Simulation summary

| crystal | case | functional | remark | result |
|---|---|---|---|---|
| H-covered Si(100)-p(2×1) with all dimers doubly occupied (one H per dimer Si) | C atom (in C6H10; bonded to 2 C, and to Si of the surface; one of 2 alike) of reacted 3-hexyne (inserted into a surface Si-Si bond), surface concentration Γ = 0.85 nm⁻² | PBEsol ΔSCF on r²SCAN+rVV10 geometries | not checked against measurements; other products may be lower | core-level C 1s binding-energy shift (relative to C bonded to 2 C in gaseous hexyne) -1.37 eV |
| hydroxylated m-HfO2(-111) with terminal and bridging OH coverages of 2.3 and 2.3 nm⁻² | C atom (in CH3O; bonded to 3 H and O) of reacted SiMe3(OMe) (split into C3H9Si (on O) and CH3O (on Hf)), surface concentration Γ = 0.76 nm⁻² | PBEsol ΔSCF on r²SCAN+rVV10 geometries | not checked against measurements; other products may be lower | core-level C 1s binding-energy shift (relative to C bonded to 3 H and O in gaseous SiMe3(OMe)) -0.98 eV |
| dried amorphous SiO2, with strained, exposed Si and 1.4 free OH per nm² | C atom (in C2H5O; bonded to 2 H, O and C) of reacted Si(OEt)4 (split into C6H15O3Si (on O) and C2H5O (on Si)), coverage 0.69 per nm² | HSE06 ΔSCF on r²SCAN+rVV10 geometries | not checked against measurements; one small patch, and a learned potential made the glass; the surface is metastable, as it has a lower form; other products may be lower | core-level C 1s binding-energy shift (relative to C bonded to 2 H, O and C in gaseous Si(OEt)4) 0.24 eV |
| Ru(0001) with a quarter monolayer of atomic oxygen adsorbed at hcp hollows in a (2×2) arrangement | C atom (in C2H5Zn; bonded to 2 H, C and Zn) of the adsorbed product of the step ZnEt2 → ZnEt* + Et*, surface concentration Γ = 0.99 nm⁻² | r²SCAN ΔSCF on r²SCAN+rVV10 geometries | not checked against measurements; the product may have lower forms | core-level C 1s binding-energy shift (relative to C bonded to 2 H, C and Zn in gaseous ZnEt2, after adding the adsorbate-free surface's work function) -1.08 eV; initial-state part of the C 1s shift (relative to C bonded to 2 H, C and Zn in gaseous ZnEt2, after adding the adsorbate-free surface's work function) 0.92 eV; final-state (screening) part of the C 1s shift (relative to C bonded to 2 H, C and Zn in gaseous ZnEt2, after adding the adsorbate-free surface's work function) -2.00 eV |
| Mo(110) surface with a 1/2 ML (2×1) oxygen overlayer in threefold sites | C atom (in C8H8O2Ru; bonded to O and Ru) of reacted tricarbonyl(1,3-cyclohexadiene)ruthenium (split into C8H8O2Ru (on Mo and O) and CO (on Mo)), surface concentration Γ = 0.89 nm⁻² | RPBE ΔSCF on r²SCAN+rVV10 geometries | not checked against measurements; other products may be lower | core-level C 1s binding-energy shift (relative to C bonded to O and Ru in gaseous Ru(chd)(CO)3, after adding the adsorbate-free surface's work function) -2.14 eV |